Relaxed structures from a DFT study of an O vacancy near the interface of amorphous HfO2 on amorphous In2O3

They can include metastable forms and reference structures, such as a clean host or a free molecule. Learned potentials proposed many of the starting structures, and made any amorphous part.

A periodic cell (Hf80In104O315, charge +2), relaxed in HSE06:
499
Lattice="11 11 0 -11 11 0 0 0 26.2338" pbc="T T T"
Hf 7.593 8.159 0.05
O -0.03 9.626 0.06
O -0.05 20.452 0.096
Hf -3.315 8.124 0.228
O -1.519 18.108 0.189
Hf -5.467 5.482 0.337
Hf 5.438 5.561 0.271
O -1.463 7.257 0.346
O -5.164 9.474 0.274
O 5.744 9.488 0.332
O 1.521 12.107 0.261
O -0.005 15.586 0.422
O -0.107 4.5 0.495
O -9.929 11.795 0.548
O 3.87 17.478 0.546
O 3.709 6.464 0.555
In -1.399 11.118 0.585
In 9.753 11.125 0.581
O 7.677 11.777 0.674
O -3.357 11.888 0.742
In 1.795 16.714 0.68
In 1.671 5.684 0.818
O 2.64 3.659 0.958
O 2.787 9.838 1.038
O 2.74 14.728 1.017
O -8.149 9.711 1.138
In 0.722 2.782 1.311
In 0.783 13.902 1.332
In 4.135 8.305 1.402
In -5.328 11.364 1.399
In 5.71 11.369 1.419
O 6.375 7.204 1.518
In -6.668 8.295 1.455
O 8.605 9.257 1.59
O -7.24 12.31 1.601
O -4.526 7.206 1.652
O -2.362 9.386 1.68
O 3.836 12.33 1.662
O -1.025 12.834 1.776
O -1.14 1.863 1.866
In -0.265 8.412 1.942
In -0.312 19.317 1.925
In -3.034 13.824 2.003
O -5.496 15.658 2.044
O 1.553 7.427 2.126
In 7.976 13.896 2.064
O 5.59 15.655 2.128
O 1.501 18.289 2.111
In -8.892 11.155 2.468
In 2.191 11.204 2.474
O -4.899 13.059 2.619
O 6.164 13.058 2.618
In -6.811 14.106 2.681
In 4.225 14.128 2.701
O -2.698 4.79 2.922
O 1.066 4.94 2.896
O -2.713 15.725 2.888
O 1.033 15.805 2.898
O 0.248 10.255 3.082
O 0.206 21.17 3.089
O 1.341 1.999 3.232
O -5.366 10.212 3.218
O 1.363 12.983 3.213
In 7.459 9.221 3.288
O 5.645 10.252 3.271
In -4.435 16.918 3.338
O -6.785 7.571 3.427
O 4.181 7.628 3.393
In -3.531 9.229 3.36
In -4.424 5.938 3.452
In -0.844 5.373 3.599
In -0.851 16.313 3.568
O -0.941 7.486 3.75
O -0.967 18.413 3.717
In 2.344 6.542 3.848
In 2.345 17.483 3.821
In -0.708 1.456 3.913
In -0.68 12.406 3.856
O -2.71 13.01 4.015
O 8.277 13.081 4.123
O 3.492 4.533 4.159
O 3.498 15.534 4.183
O 7.198 7.561 4.38
O -3.78 7.586 4.47
O -8.335 10.594 4.504
O 2.693 10.613 4.511
In -4.659 11.987 4.536
In 1.583 3.654 4.623
In 6.377 12.002 4.562
O -6.636 13.039 4.632
O 4.4 13.045 4.648
In 1.577 14.624 4.628
O -0.536 3.471 4.679
O -0.562 14.406 4.692
In -6.799 9.08 4.887
In 4.236 9.106 4.875
O -3.105 10.48 4.939
O 7.925 10.463 4.891
In 0.814 9.649 5.069
In 0.792 20.623 5.058
O 2.237 8.11 5.349
O -4.568 16.017 5.341
O 2.227 19.074 5.321
O -4.556 5.027 5.42
In -2.654 14.554 5.493
In -2.653 3.594 5.59
O 1.319 5.615 5.6
In -2.015 7.531 5.647
O -1.753 16.471 5.625
O 1.298 16.592 5.584
In -2.045 18.507 5.586
O -0.302 0.498 5.686
O -1.726 5.503 5.669
O -0.293 11.498 5.676
In -6.196 14.764 5.773
In 4.809 14.759 5.811
O -5.908 10.713 6.133
In -7.781 11.918 6.108
In 3.232 11.919 6.138
O 5.096 10.72 6.178
O -4.262 13.384 6.178
O 6.721 13.4 6.238
O 1.824 2.568 6.392
O 1.83 13.55 6.384
O -0.661 19.899 6.433
O -0.637 8.923 6.461
O 4.647 7.947 6.633
In 8.987 10.552 6.643
O -6.36 7.943 6.65
In -1.994 10.575 6.654
In -0.193 4.989 7.033
In 2.652 6.763 7.027
In -0.228 15.971 6.992
In 2.627 17.742 7.005
In 6.047 6.35 7.088
O 7.604 7.842 7.13
O 4.214 5.238 7.212
In -4.97 6.356 7.158
O -3.394 7.863 7.179
O 4.188 16.237 7.23
O -1.322 3.152 7.416
O -6.76 13.386 7.426
O -1.324 14.137 7.428
In 0.355 1.588 7.52
In 0.353 12.6 7.519
O 4.223 13.39 7.458
O -9.097 10.919 7.569
O 1.9 10.931 7.605
In -4.977 12.383 7.828
In -5.248 9.345 7.866
In 5.715 9.367 7.876
In 6.009 12.388 7.872
O -3.576 10.775 8.056
O 7.41 10.768 8.059
O 1.609 5.045 8.164
O 1.563 16.016 8.154
O -0.901 6.453 8.345
O -0.942 17.432 8.306
O -0.855 11.117 8.385
O 10.134 11.106 8.372
In 2.99 3.616 8.533
O -3.696 5.151 8.611
O 1.687 7.711 8.585
In 0.39 9.294 8.591
In 2.985 14.637 8.559
O -3.719 16.153 8.597
O 1.65 18.69 8.551
In 0.372 20.292 8.572
O -6.254 10.962 8.948
O 4.704 10.99 9
In -2.713 7.18 9.084
O -5.033 7.664 9.107
O 5.987 7.695 9.086
In -2.738 18.184 9.062
O 1.55 2.156 9.35
In -2.264 3.514 9.349
In -2.279 14.511 9.344
O 1.519 13.187 9.361
In -8.298 11.328 9.547
In 2.666 11.369 9.601
O -4.347 13.376 9.562
O 6.62 13.394 9.599
In 0.721 6.07 9.745
O -1.415 8.873 9.696
In 0.664 17.074 9.695
O -1.43 19.869 9.688
O -0.502 4.337 9.981
In -2.343 10.803 9.989
In 8.643 10.813 10.002
O -0.56 15.379 10.051
O 4.056 4.159 10.188
O 4.073 15.213 10.178
In -4.959 15.47 10.153
In 6.063 15.485 10.18
O -9.584 9.955 10.379
O 1.378 9.996 10.442
O -1.68 1.813 10.605
O -1.665 12.808 10.635
O -4.279 9.98 10.815
O 6.666 10.043 10.827
In -5.334 11.78 10.793
In 5.584 11.856 10.841
In 0.416 2.893 11.103
In 5.673 8.002 11.124
In 0.374 13.893 11.103
O -3.058 7.302 11.177
O 3.577 7.446 11.246
In -5.311 7.989 11.16
O -3.069 18.307 11.167
O -3.154 4.259 11.316
O -7.417 7.42 11.283
O -7.302 12.031 11.269
O 3.613 12.136 11.341
O -3.19 15.244 11.317
O 0.46 18.14 11.441
O 1.669 4.805 11.535
O 0.468 7.192 11.461
O 1.684 15.71 11.588
O -5.25 5.892 11.735
O 5.727 5.9 11.686
In -1.306 8.276 11.815
In -1.308 19.272 11.803
In 1.99 19.596 11.826
In 3.656 5.43 11.941
In 2.011 8.615 11.854
In 3.668 16.403 11.957
O -1.957 10.284 12.075
O 9.01 10.278 12.081
In -2.712 13.579 12.436
In 8.308 13.574 12.415
O -4.258 12.175 12.48
O 6.721 12.223 12.489
In -3.315 5.872 12.729
O 0.973 12.599 12.745
In -3.356 16.875 12.713
O 1.14 1.766 12.766
O -0.762 3.691 12.861
In -7.801 13.122 12.931
O -0.757 14.668 12.908
In 0.22 16.5 12.942
In 0.238 5.535 12.978
O 5.793 8.687 13.128
In 7.112 10.274 13.135
In 3.058 13.204 13.054
O -6.591 14.723 13.131
O 4.433 14.692 13.136
O -5.182 8.685 13.182
In -3.807 10.252 13.217
O 0.189 9.08 13.331
In -0.483 11.03 13.29
O 0.193 20.009 13.293
O -1.491 6.796 13.4
O -1.512 17.77 13.395
O -7.912 9.077 13.526
O 3.097 9.101 13.56
In 10.201 10.775 13.71
O -1.735 12.559 14.025
O 9.284 12.589 14.016
O 3.937 6.13 14.154
O 7.202 14.424 14.197
O -3.819 14.459 14.183
O 3.983 17.068 14.18
O 1.49 4.136 14.31
O 1.6 14.909 14.289
Hf 0.178 2.687 14.527
O -4.339 16.992 14.544
O -4.247 5.966 14.581
O 8.811 9.352 14.641
O -7.306 11.985 14.581
O 3.645 12.01 14.642
Hf 0.117 13.653 14.635
Hf -6.521 8.079 14.682
Hf 4.523 8.123 14.689
O -2.31 9.262 14.712
O 0.782 6.546 14.758
In -8.775 10.451 14.754
Hf -5.612 15.309 14.804
Hf 5.42 15.288 14.803
O 0.775 17.392 14.773
In 2.246 10.431 14.867
O 0.536 0.599 15.142
Hf -0.555 8.072 15.12
O 6.907 11.314 15.143
O 0.501 11.546 15.139
Hf -0.559 18.933 15.144
O -4.115 11.354 15.157
Hf 2.425 5.582 15.511
Hf 2.446 16.467 15.538
Hf -3.082 13.202 15.616
Hf 7.951 13.167 15.619
O -1.32 3.585 15.664
O 6.249 8.445 15.707
O -1.327 14.604 15.702
O 1.135 19.905 15.717
O 1.206 8.857 15.781
O 3.566 3.909 15.95
O -4.918 8.37 15.855
O 3.612 14.826 15.973
O -7.212 9.768 16.087
O 3.895 9.757 16.094
Hf -6.092 11.621 16.207
Hf 4.947 11.608 16.214
O -1.863 17.454 16.238
O -1.795 6.521 16.273
O -5.128 13.605 16.268
O 5.902 13.575 16.275
O 3.284 18.199 16.307
Hf -3.887 6.827 16.439
O 3.395 7.234 16.36
Hf -3.897 17.813 16.432
Hf 8.073 9.995 16.486
Hf -2.924 10.084 16.484
O 0.947 2.539 16.597
O 9.194 11.738 16.57
O -1.874 11.837 16.606
O -5.309 5.326 16.701
O 0.895 13.398 16.667
O -5.319 16.34 16.708
O -0.938 9.433 16.932
O -1.091 20.046 16.906
Hf -1.655 4.727 17.236
Hf -1.656 15.722 17.315
Hf 2.279 19.593 17.328
Hf 0.122 0.896 17.403
O 1.816 5.197 17.443
Hf 2.283 8.518 17.424
Hf 0.065 11.708 17.401
O 1.781 16.016 17.399
O -2.982 3.207 17.476
O -4.764 10.697 17.478
O 6.3 10.765 17.519
O -3.003 14.223 17.496
O -7.377 12.161 17.627
Hf 2.599 3.217 17.652
O -3.168 8.374 17.739
O 3.689 12.101 17.691
Hf 2.586 14.084 17.663
O 7.601 8.34 17.758
O 1.567 10.402 17.893
O -9.619 10.442 17.974
Hf -4.773 14.998 18.027
Hf 6.215 14.954 18.001
O 0.733 18.457 18.107
O 0.64 7.501 18.167
O -3.39 5.589 18.254
O -3.404 16.617 18.291
O 4.411 14.347 18.616
O -6.583 14.392 18.606
O -0.422 4.481 18.762
Hf -1.126 8.615 18.816
O 8.59 10.289 18.798
O -2.522 10.353 18.846
O -0.392 15.46 18.781
Hf -0.935 19.588 18.909
O -0.904 1.573 19.049
O 1.548 1.805 18.989
O -0.907 12.527 19.047
O 1.515 12.613 19.045
Hf 6.657 9.633 19.094
Hf -4.439 9.653 19.119
O -7.837 9.059 19.164
Hf 1 5.787 19.336
Hf 1.252 16.811 19.343
O -5.151 7.811 19.371
O 3.063 8.874 19.364
Hf 2.894 11.088 19.375
Hf -8.079 11.165 19.387
O 5.758 7.902 19.535
O 2.138 14.85 19.648
O 3.161 17.271 19.609
O 2.21 4.126 19.651
O -1.946 7.146 19.914
O -6.042 10.668 19.938
O -2.028 18.271 19.909
O 4.927 10.497 19.989
Hf 0.217 13.937 20.106
O 6.122 15.396 20.125
O -4.933 15.525 20.139
Hf 0.233 2.92 20.186
Hf -3.862 6.358 20.234
O -0.458 9.832 20.257
Hf -3.943 17.471 20.276
O -0.472 20.936 20.339
Hf 8.998 11.513 20.442
Hf -2.068 11.579 20.434
Hf -6.97 7.695 20.499
O -3.809 12.756 20.548
O 7.188 12.672 20.647
Hf 4.113 14.541 20.583
Hf -6.866 14.572 20.584
O 0.432 18.468 20.574
O 0.504 7.312 20.689
O -7.343 12.637 20.82
O 3.678 12.537 20.919
Hf 4.333 8.509 21.06
O -3.802 10.192 21.068
O 7.276 10.166 21.053
O 0.215 4.85 21.175
O -9.06 10.722 21.219
O 0.288 15.934 21.167
O -2.604 5.084 21.335
O 2.018 10.612 21.307
O -1.459 13.5 21.318
O -2.608 16.167 21.281
O -1.397 2.405 21.352
O -5.523 6.671 21.515
Hf 5.706 11.619 21.614
Hf -5.344 11.7 21.576
O 5.441 6.919 21.723
Hf 0.86 8.972 21.769
Hf 7.393 14.43 21.848
Hf -3.542 14.459 21.764
Hf -1.125 17.54 21.821
Hf 0.881 20.08 21.774
Hf -1.136 6.485 21.896
O 1.142 2.473 21.965
O 3.268 4.711 21.956
O -3.18 7.535 22.037
O 1.01 13.482 22.001
O 3.192 15.595 21.986
O -3.206 18.617 22.039
O 2.764 19.02 22.043
O 2.745 7.928 22.133
O -5.592 13.768 22.14
O 5.375 13.704 22.205
O -1.679 11.109 22.366
O 9.306 11.096 22.424
O 4.764 9.933 22.478
O -0.967 19.512 22.645
O -0.98 8.476 22.672
O -6.745 10.865 22.739
Hf 2.343 12.109 22.745
Hf -8.507 12.029 22.826
Hf -2.945 9.528 22.912
Hf 1.344 4.426 22.991
Hf 8.136 9.506 22.96
Hf 1.254 15.46 23.032
O -4.554 15.727 23.119
O -4.612 4.732 23.175
O 0.637 6.398 23.204
O 0.609 17.466 23.198
Hf -0.781 1.748 23.318
Hf -0.855 12.819 23.305
Hf -4.541 6.755 23.39
Hf 6.636 6.671 23.475
O 6.715 11.245 23.517
O -4.238 11.264 23.495
O -2.852 13.7 23.451
O 8.18 13.729 23.519
Hf -6.555 15.373 23.642
O -4.805 8.784 23.682
Hf 4.374 15.354 23.678
O -10.194 11.585 23.786
O 0.766 11.603 23.824
O -7.978 13.789 23.797
O 1.155 8.965 23.897
O 2.927 13.78 23.878
O -1.876 17.311 23.853
O 1.178 20.023 23.857
O -0.209 3.621 24.001
O -1.773 6.235 23.976
O -0.328 14.696 23.997
O 4.554 17.398 24.004
Hf 2.627 18.293 24.039
Hf 2.614 7.235 24.144
O 6.53 8.634 24.224
O 4.714 6.349 24.251
O 2.563 5.179 24.417
O 3.295 11.259 24.364
O 2.489 16.217 24.458
Hf 5.087 10.137 24.601
Hf -5.962 10.271 24.552
Hf -0.53 7.833 24.744
Hf -0.501 18.869 24.713
O -2.385 9.033 24.843
O -7.462 8.891 24.933
O 8.834 9.169 24.866
O -7.863 11.416 24.865
O 3.524 8.839 25.02
O -1.713 12.083 25.004
O 9.34 12.157 25.049
Hf -3.616 12.809 25.101
Hf 7.372 12.762 25.139
In -1.586 4.634 25.308
O -4.11 6.524 25.437
Hf 1.802 10.247 25.464
O -5.983 14.822 25.517
O 4.966 14.848 25.546
In -1.65 15.91 25.451
O -3.942 17.314 25.495
O 1.186 7.17 25.641
Hf -9.179 10.071 25.612
O -5.532 12.1 25.565
O 5.396 12.058 25.575
O 1.293 18.312 25.618
In -7.457 13.236 25.874
In 3.433 13.155 25.903
O -3.16 3.537 26.191
O -3.06 14.52 26.166

A periodic cell (Hf80In104O315, charge +1, net moment 1 μB), relaxed in HSE06:
499
Lattice="11 11 0 -11 11 0 0 0 26.2338" pbc="T T T"
O -0.121 9.483 0.032
O -0.134 20.487 0.02
Hf -3.288 8.105 0.248
Hf 5.514 5.537 0.343
O -1.487 7.159 0.308
Hf 7.714 8.115 0.253
O -5.221 9.449 0.291
O 5.787 9.463 0.289
O -1.484 18.163 0.3
O -0.02 4.517 0.41
Hf -5.439 5.508 0.36
O -0.005 15.538 0.396
O 3.814 6.477 0.538
O 3.862 17.455 0.523
In -1.167 11.225 0.639
In 9.818 11.216 0.642
O -9.962 11.84 0.564
O 1.047 11.848 0.569
In 1.785 16.677 0.591
In 1.746 5.678 0.692
O -3.263 11.826 0.737
O 7.731 11.831 0.732
O 2.706 3.664 0.992
O 2.711 14.671 0.992
O -8.264 9.709 1.095
O 2.746 9.718 1.108
In 0.756 2.869 1.403
In -6.783 8.305 1.383
In 4.234 8.32 1.406
In -5.271 11.346 1.399
In 5.728 11.349 1.402
In 0.759 13.899 1.42
O -4.495 7.12 1.627
O 6.461 7.149 1.622
O -7.216 12.283 1.604
O 3.786 12.29 1.611
O -2.359 9.322 1.699
O 8.641 9.322 1.705
O -1.107 1.945 1.915
In -0.293 8.341 1.932
O -1.099 12.957 1.909
In -0.272 19.321 1.915
In -3.052 13.861 2.035
In 7.947 13.866 2.046
O 1.493 7.275 2.115
O -5.445 15.635 2.108
O 5.576 15.615 2.131
O 1.51 18.234 2.067
In -8.892 11.161 2.454
In 2.109 11.168 2.46
O -4.881 13.036 2.612
O 6.125 13.026 2.625
In -6.798 14.085 2.695
In 4.204 14.081 2.705
O -2.694 4.743 2.947
O 1.022 4.782 2.88
O -2.706 15.741 2.94
O 1.006 15.754 2.894
O 0.208 10.179 3.085
O 0.222 21.155 3.071
O -5.348 10.23 3.249
O 1.354 1.964 3.283
O 5.642 10.229 3.259
O 1.355 12.962 3.289
In -4.405 5.91 3.44
O -6.811 7.604 3.363
O 4.189 7.608 3.386
In -3.522 9.227 3.37
In 7.474 9.239 3.375
In -4.419 16.916 3.425
In -0.835 5.332 3.619
In -0.844 16.325 3.61
In 2.355 6.486 3.821
O -0.944 7.435 3.759
In 2.351 17.468 3.79
O -0.922 18.429 3.753
In -0.718 1.473 3.946
In -0.717 12.457 3.939
O -2.749 13.049 4.103
O 8.252 13.063 4.121
O 3.492 4.533 4.166
O 3.49 15.527 4.167
O 7.218 7.571 4.449
O -3.799 7.575 4.465
O -8.331 10.588 4.504
O 2.666 10.593 4.52
In 1.587 3.627 4.647
In -4.654 11.987 4.561
In 6.346 11.997 4.576
O -6.632 13.044 4.641
O 4.37 13.037 4.654
In 1.581 14.621 4.652
O -0.546 3.448 4.766
O -0.559 14.432 4.781
In -6.788 9.082 4.853
In 4.207 9.09 4.872
O -3.093 10.478 4.948
In 0.791 9.61 5.05
O 7.889 10.485 4.962
In 0.792 20.608 5.044
O 2.23 8.072 5.322
O 2.231 19.062 5.292
O -4.57 5.019 5.413
O -4.576 16.025 5.397
In -2.681 3.582 5.585
O 1.294 5.598 5.574
In -2.027 7.514 5.639
In -2.686 14.577 5.561
O 1.29 16.596 5.567
In -2.019 18.512 5.636
O -0.303 0.478 5.692
O -1.757 5.487 5.678
O -0.294 11.481 5.698
O -1.769 16.483 5.659
In -6.202 14.756 5.805
In 4.797 14.754 5.81
O -5.909 10.717 6.142
In -7.787 11.903 6.115
In 3.207 11.904 6.141
O 5.076 10.716 6.177
O -4.307 13.406 6.22
O 6.694 13.4 6.241
O 1.824 2.553 6.411
O 1.823 13.551 6.415
O -0.64 8.901 6.461
O -0.645 19.909 6.457
O -6.36 7.944 6.62
O 4.635 7.949 6.638
In -1.996 10.549 6.669
In 8.988 10.554 6.68
In -0.216 4.958 7.019
In 2.629 6.747 7.01
In -0.229 15.953 6.995
In 2.62 17.746 6.984
In -4.977 6.357 7.146
In 6.03 6.366 7.13
O 4.195 5.238 7.223
O -3.398 7.867 7.172
O 7.603 7.862 7.163
O 4.177 16.239 7.213
O -1.346 3.128 7.434
O -6.783 13.373 7.448
O -1.35 14.131 7.449
In 0.348 1.585 7.531
In 0.341 12.593 7.533
O 4.212 13.384 7.458
O -9.103 10.913 7.582
O 1.893 10.925 7.626
In -5.258 9.343 7.854
In 5.706 9.369 7.883
In -4.996 12.377 7.854
In 5.996 12.39 7.885
O 1.587 5.03 8.145
O -3.584 10.774 8.06
O 7.399 10.775 8.087
O 1.559 16.018 8.14
O -0.915 6.429 8.334
O -0.937 17.441 8.297
O -0.861 11.11 8.393
O 10.132 11.11 8.392
In 2.975 3.615 8.548
O 1.659 18.692 8.541
O -3.708 5.151 8.6
O 1.678 7.697 8.573
In 0.4 9.297 8.592
In 2.974 14.634 8.552
O -3.727 16.157 8.61
In 0.376 20.293 8.579
O -6.264 10.948 8.96
O 4.698 10.99 9.012
In -2.717 7.176 9.073
O -5.044 7.664 9.093
O 5.964 7.693 9.097
In -2.731 18.182 9.074
O 1.541 2.154 9.36
In -2.271 3.51 9.357
O 1.508 13.189 9.363
In -2.29 14.514 9.356
In -8.303 11.331 9.555
In 2.663 11.377 9.617
O -4.365 13.376 9.583
O 6.608 13.396 9.608
In 0.706 6.06 9.73
O -1.413 8.866 9.681
In 0.675 17.08 9.689
O -1.433 19.876 9.694
O -0.506 4.329 9.986
In -2.351 10.798 9.986
In 8.633 10.816 10.019
O -0.564 15.39 10.036
O 4.05 4.174 10.189
O 4.062 15.233 10.161
In -4.965 15.47 10.169
In 6.054 15.489 10.172
O -9.589 9.959 10.385
O 1.383 9.989 10.442
O -1.69 1.812 10.616
O -1.672 12.812 10.629
O -4.281 9.978 10.807
In -5.344 11.772 10.809
O 6.647 10.036 10.851
In 5.575 11.859 10.858
In 0.411 2.892 11.114
In -5.316 8 11.148
In 5.672 8.002 11.142
In 0.366 13.904 11.092
O -3.056 7.307 11.163
O -3.071 18.307 11.169
O -3.16 4.262 11.308
O -7.421 7.438 11.267
O 3.579 7.439 11.251
O -7.31 12.043 11.274
O 3.605 12.17 11.343
O -3.188 15.248 11.317
O 0.467 7.18 11.446
O 0.457 18.157 11.431
O 1.671 4.797 11.538
O 1.682 15.738 11.554
O -5.25 5.908 11.715
O 5.73 5.899 11.706
In -1.3 8.276 11.798
In -1.312 19.279 11.807
In 1.988 19.606 11.835
In 2.007 8.602 11.855
In 3.67 16.426 11.945
In 3.654 5.428 11.951
O -1.955 10.286 12.058
O 9.003 10.28 12.09
In -2.72 13.577 12.429
In 8.304 13.583 12.422
O -4.256 12.165 12.484
O 6.725 12.223 12.495
In -3.315 5.88 12.714
O 0.969 12.605 12.718
In -3.348 16.875 12.722
O 1.137 1.765 12.773
O -0.764 3.695 12.862
In -7.809 13.132 12.942
O -0.757 14.682 12.885
In 0.22 16.512 12.921
In 0.242 5.535 12.98
In 3.049 13.259 13.056
O -6.583 14.722 13.128
O 4.456 14.721 13.109
O -5.188 8.695 13.17
O 5.814 8.669 13.162
In -3.796 10.245 13.219
In 7.108 10.276 13.153
O 0.191 9.08 13.292
In -0.477 11.032 13.273
O 0.18 20.011 13.303
O -1.488 6.8 13.387
O -1.509 17.777 13.392
O -7.912 9.088 13.526
O 3.113 9.095 13.543
In 10.18 10.771 13.731
O -1.726 12.563 14.005
O 9.287 12.598 14.02
O 3.97 6.12 14.17
O 7.21 14.442 14.188
O -3.82 14.457 14.169
O 1.629 14.903 14.235
O 3.986 17.094 14.162
O 1.493 4.133 14.309
Hf 0.178 2.684 14.534
O -4.246 5.986 14.558
O -7.314 11.989 14.586
O 3.666 12.031 14.607
Hf 0.127 13.662 14.604
O -4.293 16.991 14.568
Hf -6.513 8.1 14.689
Hf 4.525 8.129 14.712
O -2.308 9.273 14.684
O 8.783 9.347 14.652
O 0.775 17.39 14.749
O 0.798 6.555 14.751
In -8.773 10.448 14.776
In 2.264 10.46 14.814
Hf -5.605 15.322 14.805
Hf 5.427 15.309 14.792
O 0.526 0.583 15.144
Hf -0.563 8.074 15.103
O 6.909 11.33 15.149
O 0.519 11.567 15.109
Hf -0.554 18.942 15.142
O -4.107 11.357 15.151
Hf 2.433 5.571 15.515
Hf 2.452 16.486 15.52
Hf -3.065 13.199 15.6
Hf 7.961 13.193 15.625
O -1.307 3.604 15.662
O 1.19 8.904 15.726
O -1.323 14.618 15.659
O 1.157 19.872 15.71
O -4.887 8.39 15.836
O 6.234 8.429 15.783
O 3.581 3.899 15.937
O 3.62 14.853 15.937
O -7.191 9.768 16.078
O 3.885 9.776 16.059
Hf -6.085 11.618 16.2
Hf 4.942 11.631 16.203
O -1.778 6.53 16.254
O 3.37 7.248 16.342
O -5.11 13.604 16.264
O 5.919 13.592 16.274
O -1.815 17.479 16.257
O 3.296 18.206 16.307
Hf -3.862 6.836 16.421
Hf 8.053 10.024 16.508
Hf -2.92 10.085 16.476
Hf -3.868 17.809 16.451
O 0.95 2.516 16.587
O -1.852 11.83 16.584
O 9.177 11.764 16.575
O 0.895 13.444 16.617
O -5.286 5.347 16.683
O -5.301 16.338 16.715
O -0.956 9.384 16.895
O -1.047 20.171 16.881
Hf -1.619 4.744 17.249
Hf -1.615 15.708 17.297
Hf 0.126 0.87 17.397
O 1.836 5.176 17.436
Hf 2.238 8.545 17.369
Hf 0.095 11.762 17.392
O 1.766 16.046 17.371
Hf 2.261 19.569 17.352
O -2.955 3.228 17.477
O -4.759 10.704 17.471
O 6.25 10.701 17.496
O -2.965 14.205 17.473
Hf 2.605 3.196 17.649
O -7.348 12.176 17.628
O 3.671 12.153 17.64
Hf 2.587 14.112 17.649
O -3.171 8.375 17.743
O 7.737 8.329 17.797
O 1.536 10.419 17.909
O -9.549 10.454 17.916
Hf -4.749 14.961 18.003
Hf 6.243 14.985 17.992
O 0.64 7.5 18.146
O 0.681 18.481 18.119
O -3.358 5.615 18.233
O -3.36 16.583 18.261
O -6.58 14.418 18.592
O 4.413 14.429 18.565
O -0.374 4.486 18.757
Hf -1.131 8.621 18.794
O 8.489 10.333 18.808
O -2.522 10.368 18.821
O -0.379 15.439 18.779
Hf -1.065 19.586 18.839
O -0.896 1.568 19.041
O 1.543 1.772 18.97
O -0.894 12.524 19.045
O 1.52 12.665 18.964
Hf 6.561 9.626 19.13
Hf -4.436 9.664 19.116
O 3.142 8.922 19.226
O -7.828 9.066 19.165
Hf 1.222 16.821 19.347
Hf 1.097 5.817 19.353
O -5.154 7.83 19.371
O 5.774 7.801 19.415
Hf 2.92 11.132 19.39
Hf -8.074 11.165 19.378
O 2.203 4.049 19.649
O 2.144 14.886 19.631
O 3.143 17.291 19.581
O -1.928 7.166 19.911
O -6.031 10.693 19.934
O 4.946 10.668 19.921
O -1.972 18.181 19.912
Hf 0.255 13.915 20.129
O -4.851 15.424 20.1
O 6.143 15.45 20.085
Hf 0.252 2.932 20.162
Hf -3.852 6.38 20.221
Hf -3.863 17.369 20.232
O -0.507 9.845 20.257
O -0.509 20.893 20.266
Hf -2.04 11.566 20.437
Hf 8.962 11.556 20.422
Hf -6.978 7.695 20.5
Hf 4.104 14.636 20.531
Hf 4.005 7.648 20.576
O -3.778 12.757 20.613
O 7.223 12.763 20.622
Hf -6.854 14.593 20.569
O 0.464 18.421 20.619
O 0.547 7.367 20.68
O -7.328 12.66 20.813
O 3.672 12.667 20.789
O 7.193 10.205 21.049
O -3.796 10.198 21.061
O 0.257 4.876 21.17
O -9.078 10.735 21.206
O 1.934 10.704 21.223
O 0.295 15.891 21.171
O -1.373 2.425 21.343
O -2.572 5.103 21.3
O -1.395 13.442 21.342
O -2.564 16.104 21.289
O 5.44 6.606 21.515
O -5.526 6.664 21.493
Hf 5.636 11.733 21.536
Hf -5.333 11.714 21.572
Hf 0.835 20.079 21.737
Hf 0.841 9.06 21.751
Hf -3.537 14.455 21.841
Hf 7.425 14.468 21.845
Hf -1.096 17.504 21.84
Hf -1.104 6.497 21.872
O 1.139 2.463 21.97
O 3.248 4.724 21.954
O -3.189 7.544 22.025
O 1.105 13.44 21.989
O 3.204 15.683 21.975
O -3.225 18.546 22.01
O 2.761 19.063 22.031
O 2.797 8.025 22.083
O 5.376 13.815 22.143
O -5.597 13.797 22.166
O -1.658 11.076 22.379
O 9.318 11.084 22.378
O -1.005 19.485 22.645
O -0.982 8.477 22.656
O -6.737 10.895 22.744
O 4.265 10.911 22.743
Hf -8.497 12.045 22.81
Hf 2.498 12.052 22.818
Hf -2.945 9.519 22.899
Hf 8.033 9.525 22.892
Hf 1.347 4.421 23.009
Hf 1.326 15.423 23.001
O -4.567 4.773 23.183
O 0.685 6.415 23.185
O -4.54 15.765 23.184
O 0.668 17.442 23.167
Hf -0.763 1.739 23.288
Hf -0.753 12.743 23.285
Hf -4.563 6.798 23.379
Hf 6.473 6.781 23.411
O -4.211 11.284 23.509
O 6.785 11.283 23.518
O -2.771 13.729 23.511
O 8.22 13.745 23.509
O -4.848 8.824 23.635
O 6.139 8.812 23.634
Hf -6.555 15.383 23.641
Hf 4.42 15.388 23.634
O -10.164 11.572 23.806
O 0.842 11.553 23.819
O -7.975 13.803 23.797
O 3.004 13.803 23.823
O 1.125 20.01 23.832
O -1.729 6.222 23.934
O 1.141 8.98 23.858
O -1.751 17.231 23.919
O 4.526 17.435 23.948
O -0.212 3.607 23.984
O 4.57 6.416 24.026
O -0.229 14.612 23.988
Hf 2.588 18.294 24.004
Hf 2.602 7.268 24.074
O 2.529 5.183 24.473
O 2.496 16.207 24.483
Hf -5.983 10.276 24.56
Hf 5.021 10.282 24.556
Hf -0.537 7.835 24.726
Hf -0.547 18.844 24.703
O -2.429 8.963 24.809
O 8.553 8.964 24.805
O -7.516 8.915 24.914
O 3.492 8.913 24.938
O -7.851 11.442 24.873
O 3.158 11.44 24.874
O -1.619 12.068 25.014
O 9.375 12.083 25.019
Hf -3.541 12.725 25.111
Hf 7.447 12.731 25.107
In -1.57 4.657 25.305
In -1.572 15.676 25.308
O -4.135 6.55 25.405
O -4.11 17.535 25.427
Hf -9.247 10.124 25.536
Hf 1.762 10.133 25.543
O -6.007 14.885 25.532
O 4.986 14.893 25.524
O 1.234 7.254 25.628
O -5.498 12.103 25.586
O 5.498 12.114 25.59
O 1.243 18.302 25.596
In -7.428 13.243 25.886
In 3.568 13.246 25.891
O -3.119 3.535 26.179
O -3.096 14.518 26.172
